Calculated properties

Compound; System; Functional; Remark; Result
wurtzite GaN with germanium substituted on 12.5% of cation sites and a compensating cation-vacancy concentration of 4.17% of cation sites; zero stress, single Ga40Ge6N48 SQS, monodomain state; r2SCAN meta-GGA; the same calculation in r2SCAN+rVV10 missed its lab check; "piezo coefficient d33 2.6 pm/V; piezo coefficient d31 -1.3 pm/V; piezo coefficient d15 -3.0 pm/V; d33,f with in-plane substrate clamping, along c 2.03 pm/V"
polar orthorhombic (Pca21) HfO2 with Sc on 12.5% of the cation sites and Nb on 12.5% of the cation sites; stress-free, one quasi-random Hf24Sc4Nb4O64 cell, single domain, axis 1 the long one and 3 along the polarization as counted from fluorite; r²SCAN+rVV10; not checked against measurements; "piezo coefficient d33 -1.8 pm/V; piezo coefficient d31 -4.1 pm/V; piezo coefficient d32 -2.2 pm/V; piezo coefficient d15 -3.7 pm/V; piezo coefficient d24 7.4 pm/V; d33,f with in-plane substrate clamping, along c -3.62 pm/V"
gallium-doped wurtzite AlN (66.7% of cation sites); zero stress, single Ga32Al16N48 SQS, monodomain state; DFT (PBEsol); the same calculation in r2SCAN+rVV10 missed its lab check; "piezo coefficient d33 3.4 pm/V; piezo coefficient d31 -1.7 pm/V; piezo coefficient d15 -3.4 pm/V; d33,f with in-plane substrate clamping, along c 2.52 pm/V"
Pca2₁ Hf0.5Zr0.5O2 with 12.5% Te on the cation sites; unstressed, one Hf14Zr14Te4O64 special quasi-random structure, single-domain, long axis labelled 1, positive 3 along the polarization relative to the fluorite parent phase; r²SCAN+rVV10; "not checked against measurements; functionals disagree widely"; "piezo coefficient d33 -0.7 pm/V; d33,f with in-plane substrate clamping, along c -2.24 pm/V"
Pca2₁ HfO2 with 9.38% Ti on the cation sites; unstressed, one Hf29Ti3O64 special quasi-random structure, single-domain, long axis labelled 1, positive 3 along the polarization relative to the fluorite parent phase; DFT (PBEsol); not checked against measurements; "piezo coefficient d33 -3.0 pm/V; piezo coefficient d31 -9.1 pm/V; piezo coefficient d32 -2.4 pm/V; piezo coefficient d15 -6.9 pm/V; piezo coefficient d24 7.0 pm/V; d33,f with in-plane substrate clamping, along c -5.57 pm/V"
Sc/V co-substituted Pca2₁ ZrO2 (Sc on 6.25% of cation sites, V on 6.25% of cation sites); unstressed, one Zr28Sc2V2O64 special quasi-random structure, single-domain, long axis labelled 1, positive 3 along the polarization relative to the fluorite parent phase; DFT (PBEsol); not checked against measurements; "piezo coefficient d33 -3.2 pm/V; piezo coefficient d31 -10.5 pm/V; piezo coefficient d32 -4.7 pm/V; piezo coefficient d15 -13.0 pm/V; piezo coefficient d24 11.1 pm/V; d33,f with in-plane substrate clamping, along c -6.95 pm/V"
In/Ta co-substituted Pca2₁ Hf0.5Zr0.5O2 (In on 3.12% of cation sites, Ta on 3.12% of cation sites); unstressed, one Hf15Zr15InTaO64 special quasi-random structure, single-domain, long axis labelled 1, positive 3 along the polarization relative to the fluorite parent phase; DFT-LDA; not checked against measurements; "piezo coefficient d33 -2.9 pm/V; piezo coefficient d31 -1.6 pm/V; piezo coefficient d32 -2.1 pm/V; piezo coefficient d15 -1.9 pm/V; piezo coefficient d24 8.1 pm/V; d33,f with in-plane substrate clamping, along c -4.21 pm/V"
hexagonal wurtzite AlN with a cation-site Mg fraction of 4.17% and an anion-site O fraction of 4.17%; zero stress, single Al46Mg2N46O2 SQS, monodomain state; DFT (PBEsol); the same calculation in r2SCAN+rVV10 missed its lab check; "piezo coefficient d33 6.6 pm/V; piezo coefficient d31 -2.7 pm/V; piezo coefficient d15 -3.2 pm/V; d33,f with in-plane substrate clamping, along c 4.87 pm/V"
wz-GaN:Zn,Ge with 16.7% Zn and 16.7% Ge as percentages of all cation sites; zero stress, single Ga32Zn8Ge8N48 SQS, monodomain state; HSE06 hybrid DFT; the same calculation in r2SCAN+rVV10 missed its lab check; "piezo coefficient d33 2.5 pm/V; piezo coefficient d31 -1.3 pm/V; piezo coefficient d15 -2.9 pm/V; d33,f with in-plane substrate clamping, along c 1.80 pm/V"
wurtzite Zn0.67Mg0.33O with cerium substituted on 2.08% of cation sites and a compensating cation-vacancy concentration of 2.08% of cation sites; zero stress, single Zn30Mg16CeO48 SQS, monodomain state; r²SCAN+rVV10; this method missed its lab check; "piezo coefficient d33 15.5 pm/V; piezo coefficient d31 -6.8 pm/V; piezo coefficient d15 -9.3 pm/V; d33,f with in-plane substrate clamping, along c 8.44 pm/V"
polar orthorhombic (Pca21) ZrO2 with Gd on 6.25% of the cation sites, Ti on 3.12% of the cation sites and compensating vacancies on 1.56% of the O sites; stress-free, one quasi-random Zr29Gd2TiO63 cell, single domain, axis 1 the long one and 3 along the polarization as counted from fluorite; r2SCAN meta-GGA; "not checked against measurements; uncertain, as one strain is very soft"; "piezo coefficient d33 -2.2 pm/V; piezo coefficient d31 -9.9 pm/V; piezo coefficient d32 -3.5 pm/V; piezo coefficient d15 -7.1 pm/V; piezo coefficient d24 9.3 pm/V"
Al/Nb co-substituted Pca2₁ HfO2 (Al on 12.5% of cation sites, Nb on 12.5% of cation sites); unstressed, one Hf24Al4Nb4O64 special quasi-random structure, single-domain, long axis labelled 1, positive 3 along the polarization relative to the fluorite parent phase; DFT (PBEsol); "not checked against measurements; uncertain, as one strain is very soft"; "piezo coefficient d33 -6.7 pm/V; piezo coefficient d31 -20.2 pm/V; piezo coefficient d32 -0.5 pm/V; piezo coefficient d15 -17.6 pm/V; piezo coefficient d24 0.9 pm/V"
hexagonal wurtzite Al0.75Sc0.25N with a cation-site Hf fraction of 4.17% and an anion-site C fraction of 4.17%; zero stress, single Al34Sc12Hf2C2N46 SQS, monodomain state; DFT-LDA; the same calculation in r2SCAN+rVV10 missed its lab check; "piezo coefficient d33 26.0 pm/V; piezo coefficient d31 -9.2 pm/V; piezo coefficient d15 -2.4 pm/V; d33,f with in-plane substrate clamping, along c 13.79 pm/V"
o-Hf0.75Zr0.25O2 (Pca2₁, polar); unstressed, one Hf24Zr8O64 special quasi-random structure, single-domain, long axis labelled 1, positive 3 along the polarization relative to the fluorite parent phase; r²SCAN+rVV10; not checked against measurements; "piezo coefficient d33 -2.2 pm/V; piezo coefficient d31 -2.4 pm/V; piezo coefficient d32 -2.1 pm/V; piezo coefficient d15 -2.4 pm/V; piezo coefficient d24 6.9 pm/V; d33,f with in-plane substrate clamping, along c -3.64 pm/V"
wurtzite ZnO with Na on 8.33% of the cation sites and In on 8.33% of the cation sites; stress-free, one quasi-random Zn40Na4In4O48 cell, single domain; DFT (PBEsol); "the same calculation in r2SCAN+rVV10 missed its lab check; the gap is narrow, which makes responses unsure"; "piezo coefficient d33 16.1 pm/V; piezo coefficient d31 -7.6 pm/V; piezo coefficient d15 -14.6 pm/V; d33,f with in-plane substrate clamping, along c 7.60 pm/V"
Pca21-phase Hf0.5Zr0.5O2 doped with 6.25% La and 6.25% Sc (cation-site basis) and containing 3.12% compensating O vacancies (O-site basis); unstressed, one Hf14Zr14La2Sc2O62 special quasi-random structure, single-domain, long axis labelled 1, positive 3 along the polarization relative to the fluorite parent phase; DFT (PBEsol); "not checked against measurements; the polar phase is strongly distorted"; "piezo coefficient d33 -1.0 pm/V; piezo coefficient d31 2.9 pm/V; piezo coefficient d32 -2.6 pm/V; piezo coefficient d15 4.9 pm/V; piezo coefficient d24 12.6 pm/V; d33,f with in-plane substrate clamping, along c -1.10 pm/V"
wurtzite-structure ZnO with an overall cation-site Mg fraction of 50% and the dopants placed only in every other basal plane; variable-cell relaxation to zero stress, Zn24Mg24O48 supercell, single-domain state; DFT (PBEsol); the same calculation in r2SCAN+rVV10 missed its lab check; "piezo coefficient d33 17.7 pm/V; piezo coefficient d31 -7.6 pm/V; piezo coefficient d15 -10.4 pm/V; d33,f with in-plane substrate clamping, along c 8.89 pm/V"
Al-doped, O-deficient Pca2_1 Hf0.5Zr0.5O2 with Al on 6.25% of cation sites and O vacancies on 1.56% (charge-compensating) plus 1.56% (uncompensated) of the O sites; unstressed, one Hf15Zr15Al2O62 special quasi-random structure, single-domain, long axis labelled 1, positive 3 along the polarization relative to the fluorite parent phase; r2SCAN meta-GGA; not checked against measurements; "piezo coefficient d33 -1.8 pm/V; piezo coefficient d31 -5.2 pm/V; piezo coefficient d32 -1.5 pm/V; piezo coefficient d15 -7.6 pm/V; piezo coefficient d24 12.6 pm/V; d33,f with in-plane substrate clamping, along c -3.47 pm/V"
polar orthorhombic (Pca2_1) HfO2, Sn on 6.25% of cation sites, uncompensated O vacancies on 1.56% of O sites; unstressed, one Hf30Sn2O63 special quasi-random structure, single-domain, long axis labelled 1, positive 3 along the polarization relative to the fluorite parent phase; DFT-LDA; not checked against measurements; "piezo coefficient d33 -2.3 pm/V; piezo coefficient d31 -2.2 pm/V; piezo coefficient d32 -2.2 pm/V; piezo coefficient d15 -2.2 pm/V; piezo coefficient d24 7.4 pm/V; d33,f with in-plane substrate clamping, along c -3.73 pm/V"
polar orthorhombic (Pca21) Hf0.5Zr0.5O2 with Mg on 6.25% of the cation sites and compensating vacancies on 3.12% of the O sites; stress-free, one quasi-random Hf15Zr15Mg2O62 cell, single domain, axis 1 the long one and 3 along the polarization as counted from fluorite; DFT (PBEsol); not checked against measurements; "piezo coefficient d33 -1.1 pm/V; piezo coefficient d31 -0.6 pm/V; piezo coefficient d32 -2.4 pm/V; piezo coefficient d15 0.0 pm/V; piezo coefficient d24 10.4 pm/V; d33,f with in-plane substrate clamping, along c -2.03 pm/V"
wz-AlN:Be,Si with 8.33% Be and 8.33% Si as percentages of all cation sites; zero stress, single Al40Be4Si4N48 SQS, monodomain state; r²SCAN+rVV10; this method missed its lab check; "piezo coefficient d33 4.8 pm/V; piezo coefficient d31 -1.9 pm/V; piezo coefficient d15 -2.1 pm/V; d33,f with in-plane substrate clamping, along c 3.75 pm/V"
polar orthorhombic (Pca21) HfO2 with Ba on 9.38% of the cation sites and compensating vacancies on 4.69% of the O sites; stress-free, one quasi-random Hf29Ba3O61 cell, single domain, axis 1 the long one and 3 along the polarization as counted from fluorite; r²SCAN+rVV10; "not checked against measurements; a more distorted form of the stress-free polar phase is lower"; "piezo coefficient d33 -3.6 pm/V; piezo coefficient d31 -2.7 pm/V; piezo coefficient d32 -3.6 pm/V; piezo coefficient d15 -2.9 pm/V; piezo coefficient d24 4.0 pm/V; d33,f with in-plane substrate clamping, along c -5.60 pm/V"
hexagonal wurtzite AlN with a cation-site Zn fraction of 4.17% and an anion-site O fraction of 4.17%; zero stress, single Al46Zn2N46O2 SQS, monodomain state; HSE06 hybrid DFT; the same calculation in r2SCAN+rVV10 missed its lab check; "piezo coefficient d33 5.3 pm/V; piezo coefficient d31 -2.2 pm/V; piezo coefficient d15 -2.7 pm/V; d33,f with in-plane substrate clamping, along c 4.04 pm/V"
In/Ta co-substituted Pca2₁ ZrO2 (In on 3.12% of cation sites, Ta on 3.12% of cation sites); unstressed, one Zr30InTaO64 special quasi-random structure, single-domain, long axis labelled 1, positive 3 along the polarization relative to the fluorite parent phase; r2SCAN meta-GGA; not checked against measurements; "piezo coefficient d33 -1.9 pm/V; piezo coefficient d31 -4.8 pm/V; piezo coefficient d32 -2.8 pm/V; piezo coefficient d15 -4.0 pm/V; piezo coefficient d24 8.5 pm/V; d33,f with in-plane substrate clamping, along c -4.04 pm/V"
Pca2₁ Hf0.5Zr0.5O2 with 6.25% Si on the cation sites; unstressed, one Hf15Zr15Si2O64 special quasi-random structure, single-domain, long axis labelled 1, positive 3 along the polarization relative to the fluorite parent phase; r²SCAN+rVV10; "not checked against measurements; uncertain, as one strain is very soft"; "piezo coefficient d33 -3.2 pm/V; piezo coefficient d31 -6.1 pm/V; piezo coefficient d32 -1.2 pm/V; piezo coefficient d15 -14.8 pm/V; piezo coefficient d24 9.2 pm/V"
polar orthorhombic (Pca21) HfO2 with Zr on 50% of the cation sites, with the dopants filling adjacent cation planes in turn, normal to the polar phase's c axis; stress-free, Hf16Zr16O64 cell, single domain, axis 1 the long one and 3 along the polarization as counted from fluorite; r2SCAN meta-GGA; not checked against measurements; "piezo coefficient d33 -1.7 pm/V; piezo coefficient d31 -3.6 pm/V; piezo coefficient d32 -2.2 pm/V; piezo coefficient d15 -3.3 pm/V; piezo coefficient d24 7.5 pm/V; d33,f with in-plane substrate clamping, along c -3.46 pm/V"
wz-AlN:Ca,Zr with 16.7% Ca and 16.7% Zr as percentages of all cation sites; zero stress, single Al32Ca8Zr8N48 SQS, monodomain state; DFT-LDA; the same calculation in r2SCAN+rVV10 missed its lab check; "piezo coefficient d33 19.3 pm/V; piezo coefficient d31 -7.8 pm/V; piezo coefficient d15 -4.6 pm/V; d33,f with in-plane substrate clamping, along c 10.04 pm/V"
wz-GaN:Li,P with 12.5% Li and 12.5% P as percentages of all cation sites; zero stress, single Ga36Li6P6N48 SQS, monodomain state; DFT-LDA; the same calculation in r2SCAN+rVV10 missed its lab check; "piezo coefficient d33 2.2 pm/V; piezo coefficient d31 -1.4 pm/V; piezo coefficient d15 -3.3 pm/V; d33,f with in-plane substrate clamping, along c 1.42 pm/V"
wz-GaN:Zn,W with 25% Zn and 8.33% W as percentages of all cation sites; zero stress, single Ga32Zn12W4N48 SQS, monodomain state; HSE06 hybrid DFT; the same calculation in r2SCAN+rVV10 missed its lab check; "piezo coefficient d33 2.7 pm/V; piezo coefficient d31 -1.2 pm/V; piezo coefficient d15 -2.3 pm/V; d33,f with in-plane substrate clamping, along c 2.00 pm/V"
Al/Ta co-substituted Pca2₁ ZrO2 (Al on 3.12% of cation sites, Ta on 3.12% of cation sites); unstressed, one Zr30AlTaO64 special quasi-random structure, single-domain, long axis labelled 1, positive 3 along the polarization relative to the fluorite parent phase; DFT (PBEsol); not checked against measurements; "piezo coefficient d33 -2.5 pm/V; piezo coefficient d31 -3.8 pm/V; piezo coefficient d32 -3.0 pm/V; piezo coefficient d15 -4.1 pm/V; piezo coefficient d24 10.7 pm/V; d33,f with in-plane substrate clamping, along c -4.55 pm/V"
lanthanum-doped wurtzite Al0.83Sc0.17N (12.5% of cation sites); zero stress, single Al34Sc8La6N48 SQS, monodomain state; r²SCAN+rVV10; this method missed its lab check; "piezo coefficient d33 14.6 pm/V; piezo coefficient d31 -6.0 pm/V; piezo coefficient d15 -6.3 pm/V; d33,f with in-plane substrate clamping, along c 8.80 pm/V"
wurtzite Al0.75Sc0.25N with Be on 2.08% of the cation sites and O on 2.08% of the anion sites; stress-free, one quasi-random Al35Sc12BeN47O cell, single domain; DFT-LDA; the same calculation in r2SCAN+rVV10 missed its lab check; "piezo coefficient d33 20.0 pm/V; piezo coefficient d31 -7.3 pm/V; piezo coefficient d15 -2.7 pm/V; d33,f with in-plane substrate clamping, along c 11.26 pm/V"